Calculated properties

When Al3InSb4 in Pm-3m, #221 is calculated with DFT-PBEsol, the density of states within about 0.2 eV of the Fermi level is 0.572 states/eV per atom.
We ran r²SCAN+rVV10 on titanium monoselenide in P63/mmc, #194 and found that its density of states within about 0.2 eV of the Fermi level is 0.607 states/eV per atom.
We ran DFT-PBE on HfTa3Si4 in Pm and found that its density of states within about 0.2 eV of the Fermi level is 0.500 states/eV per atom.
When HfZrTi2N4 in Pmmm, #47 is calculated with revPBE, the density of states within about 0.2 eV of the Fermi level is 0.403 states/eV per atom.
When PdNiSi2 in P21, #4 (-1.5% uniaxial strain along [001]) is calculated with DFT-PBEsol, the density of states within about 0.2 eV of the Fermi level is 0.314 states/eV per atom and the energy relative to the unstrained cell is 0.679 meV/atom.
We ran DFT-PBEsol on Cd2SSe in R-3m, #166 (+1.6% biaxial strain in the (0001) plane, other dimensions held) (remark: doubtful: the average over energy may be far from the value at the Fermi level itself, and can even change the other way) and found that its density of states within about 0.2 eV of the Fermi level is 0.133 states/eV per atom.
We ran PBE+SOC on B1 hafnium carbide (+1.5% uniaxial strain along [001], other dimensions held) and found that its density of states within about 0.2 eV of the Fermi level is 0.138 states/eV per atom, its energy relative to the unstrained cell is 4.165 meV/atom and its uniaxial stress, positive in tension is 6.992 GPa.
We ran LDA (VWN) on HfTi3Si2Ge2 in Pmmm and found that its density of states within about 0.2 eV of the Fermi level is 0.583 states/eV per atom.
When LuGaPb in Imma is calculated with DFT-PBE, the density of states within about 0.2 eV of the Fermi level is 0.575 states/eV per atom.
When NbOTe in Cmmm, #65 is calculated with LAK, the density of states within about 0.2 eV of the Fermi level is 0.646 states/eV per atom.
When InGa2Sb2As in P3m1, #156 is calculated with DFT-PBE, the density of states within about 0.2 eV of the Fermi level is 0.074 states/eV per atom.
When InWO3 in Pm-3m, #221 (+0.75% uniaxial strain along [001]) is calculated with DFT-PBEsol (remark: doubtful), the density of states within about 0.2 eV of the Fermi level is 0.240 states/eV per atom.
We ran DFT-PBE on Sr3Ni2O5 in Immm, #71 (-2.4% biaxial strain in the (100) plane) (remark: doubtful) and found that its density of states within about 0.2 eV of the Fermi level is 0.388 states/eV per atom and its spin polarisation near the Fermi level is -37.06 %.
When CoPdPt in P3m1, #156 (on the lattice of CoPdNi) is calculated with DFT-PBE, the density of states within about 0.2 eV of the Fermi level is 0.967 states/eV per atom, the mean Fermi velocity is 4.126 10⁵ m/s, the spin polarisation near the Fermi level is -57.99 %, the largest spin moment on one atom is 1.886 μB, the Drude plasma energy (mean over directions) is 7.229 eV and the Drude plasma energy (in the basal plane) is 7.758 eV.
When Ag3As in Pmm2 (-2% biaxial strain in the (001) plane) is calculated with DFT-PBEsol, the density of states within about 0.2 eV of the Fermi level is 0.309 states/eV per atom, the mean Fermi velocity is 7.589 10⁵ m/s, the energy relative to the unstrained cell is 4.942 meV/atom and the mean in-plane stress, positive in tension is -2.197 GPa.
When Nb2CN in R-3m (+1% biaxial strain in the (10-10) plane) is calculated with DFT (LDA), the density of states within about 0.2 eV of the Fermi level is 0.319 states/eV per atom and the mean Fermi velocity is 7.252 10⁵ m/s.
When TiCuSb in P63/mmc is calculated with DFT (LDA), the density of states within about 0.2 eV of the Fermi level is 1.200 states/eV per atom.
We ran LDA (VWN) on W2MoN3 in Immm, #71 and found that its density of states within about 0.2 eV of the Fermi level is 0.617 states/eV per atom.
We ran DFT-r2SCAN on HfCoNiSi2 in I-4m2 (-2.4% biaxial strain in the (001) plane, other dimensions held) and found that its density of states within about 0.2 eV of the Fermi level is 0.636 states/eV per atom, its energy relative to the unstrained cell is 21.67 meV/atom and its mean in-plane stress, positive in tension is -11.60 GPa.
We ran DFT-PBEsol on InGaNSb in Pmm2, #25 and found that its density of states within about 0.2 eV of the Fermi level is 0.309 states/eV per atom and its mean Fermi velocity is 7.070 10⁵ m/s.
When Ga2NP in P-6m2, #187 is calculated with PBE+D3(BJ), the density of states within about 0.2 eV of the Fermi level is 0.068 states/eV per atom.
We ran LAK on Sn3AlN in Pm-3m and found that its density of states within about 0.2 eV of the Fermi level is 0.475 states/eV per atom.
When Sr2ZrRuO6 in I4/m (+3.6% uniaxial strain along [100]) is calculated with WC, the density of states within about 0.2 eV of the Fermi level is 0.262 states/eV per atom, the spin polarisation near the Fermi level is -93.75 % and the largest spin moment on one atom is 1.226 μB.
We ran DFT-PBE on ZrNb3 in Cmmm (-1.2% biaxial strain in the (001) plane) and found that its density of states within about 0.2 eV of the Fermi level is 1.571 states/eV per atom and its mean Fermi velocity is 3.601 10⁵ m/s.